CaMgGe [P4/nmm, No. 129], Ge(i)^×, 48-atom cell by r²SCAN (remark: doubtful: the result may have an error that comes from the set-up or the analysis) → largest displacement of a host atom 2.327 Å
TaPd7 [C2/m], neutral Pd vacancy (next to 12 Pd), 32-atom cell by GGA-PBEsol → average DOS within approximately ±0.4 eV of the Fermi level 0.675 states/eV per atom
Zn6S5Te [R3, No. 146] by HSE06 → theoretical maximum bandgap in the neighbourhood of the Fermi energy 2.766 eV, theoretical energy gap between occupied and unoccupied states 2.766 eV
GeSi7 [R-3m, No. 166], As(Ge), under +0.8% of biaxial strain in the (0001) plane ({111} on the underlying cubic axes), 1 in 4 by GGA-PBEsol → length of lattice vector a 4.953 Å, lattice parameter c 24.84 Å, average bond length at the dopant site (6 nearest neighbors) 2.572 Å, relative change in mean atomic volume 0.159 %
Cs2Li2TiO4 [P-1, No. 2], As(O) (site 2 of 4), 1 in 16 by r²SCAN → substitution energy E_sub 5.13 eV
Au2Cl3F [C2] by optB88-vdW (remark: doubtful: the cell and its end members may not have kept one structure) → mixing enthalpy with respect to Cmce AuF2 and Cmce AuCl2 -23.85 meV per atom
Mg6CuGaO8 [P4/mmm, No. 123], V(Mg)^× (site 1 of 3), 32-atom cell, from the pure elements by r²SCAN → formation enthalpy 4.12 eV
RbCdBiBr2Cl4 [C2, No. 5] by LAK (remark: doubtful: it includes the strain energy of another functional's geometry) → mixing enthalpy with respect to P312 RbCdBiBr6 and P312 RbCdBiCl6 -1.904 meV per atom
TaTi3Mo5 [Cm, No. 8] by EAM (force field) → bulk modulus K 190 GPa
MgTi4InN2(11-20) surface [P-6m2, No. 187], 6.1 Å film by HSE06 → electron work function 3.28 eV
CuAlSe2 [P4_2/m, No. 84], Al(Se)^×, 32-atom cell, from the pure elements by MS1 (remark: doubtful: it includes the strain energy of another functional's geometry) → formation enthalpy 3.28 eV
Li2BaSiSSe3 [Cm, No. 8], Te(S), 1 in 8 by vdW-DF3-opt1 → theoretical maximum bandgap in the neighbourhood of the Fermi energy 2.036 eV, theoretical energy gap between occupied and unoccupied states 2.036 eV
Al2B5N7 [R3m, No. 160] by GGA-PBEsol → ΔH_f -1.06 eV/atom
Y4GeBiSe2 [P2/m], neutral Se interstitial, 32-atom cell, from the pure elements by r2SCAN+rVV10 → formation enthalpy 0.69 eV
Heusler NbNi2Sn(110) surface, 6.5 Å film by HSE12s → electron work function 4.67 eV
Rb2TiCl4Br2(100) surface [I4/mmm, No. 139], 10.7 Å film by r²SCAN → CBM depth below vacuum 4.90 eV
LaLuO3 [P-6m2, No. 187] by r²SCAN → Hill shear modulus 38.04 GPa, E_VRH 102.5 GPa, second-order elastic constant C11 146.4 GPa, second-order elastic constant C12 99.78 GPa, second-order elastic constant C13 50.81 GPa, second-order elastic constant C33 343.8 GPa
MgP2 [Cmce, No. 64], Te(P) (4-fold site), 1 in 24 by LDA (remark: doubtful: it includes the strain energy of another functional's geometry) → substitution energy E_sub 1.36 eV
NiFe(100) surface [P4/nmm, No. 129], 4.9 Å film by vdW-DF-cx → average DOS within approximately ±0.2 eV of the Fermi level 1.373 states/eV per atom, near-E_F spin polarization -69.53 %, maximum local spin moment 2.886 μ_B
Cd2HgS2Se [Cmc21] by M08-SO → theoretical VBM–CBM gap 3.13 eV
RuRhNi2(100) surface [I-4m2, No. 119], 3.6 Å film by r²SCAN → mean nearest-neighbour (NN) spacing 2.427 Å, film thickness (nucleus to nucleus) 1.884 Å, shortest interatomic distance 2.390 Å
Ni3CuAl2(110) surface [P4/mmm, No. 123], 4.1 Å film by r2SCAN+rVV10 → average DOS within approximately ±0.2 eV of the Fermi level 0.512 states/eV per atom
HfZrTiN3 [P2/m, No. 10] by r²SCAN → average DOS within approximately ±0.4 eV of the Fermi level 0.341 states/eV per atom
Co2Ni3Cu2(100) surface [I4mm, No. 107], 4.9 Å film by GGA-PBEsol → average DOS within approximately ±0.2 eV of the Fermi level 1.193 states/eV per atom, near-E_F spin polarization -73.59 %, maximum local spin moment 1.914 μ_B
NiAuSn4 [P4/mmm, No. 123], C(i)^×, 24-atom cell by vdW-DF-C09 → average DOS within approximately ±0.4 eV of the Fermi level 0.450 states/eV per atom
ZnPS3 [P-1], sheet, 2 layers by PET-OMat-S+D3(BJ) (machine-learned potential) → energy of cleavage 0.31 J/m²
BaYCo4P4 [P4/mmm], (101) surface, 14.1 Å film by HISS → average DOS within approximately ±0.2 eV of the Fermi level 0.228 states/eV per atom
Sc3Ru2Pt [P-3m1, No. 164], Al(Pt), 1 in 6 by r2SCAN+SOC → average DOS within approximately ±0.4 eV of the Fermi level 0.380 states/eV per atom
Al2GeSe(110) surface [I-42d, No. 122], 8.1 Å film by r²SCAN → mean nearest-neighbour (NN) spacing 2.440 Å, film thickness (nucleus to nucleus) 6.928 Å, shortest interatomic distance 2.408 Å
BeCd3S4(100) surface [I-42m, No. 121], 11.2 Å film by LDA → CBM depth below vacuum 5.56 eV
BaAg2SiSe2Te2(100) surface [C2, No. 5], 11.0 Å film by HSE06 → mean nearest-neighbour (NN) spacing 2.575 Å, film thickness (nucleus to nucleus) 10.85 Å, shortest interatomic distance 2.264 Å
Si4AsN3O2 [P1, No. 1] by HSE06 → average distance between As and its 3 nearest neighbours 2.240 Å